Computed values

Within r2SCAN, a (112) slab of monoclinic Fe3 Pd8 (C2/m) is found to have a surface formation energy of 1.75 J/m^2.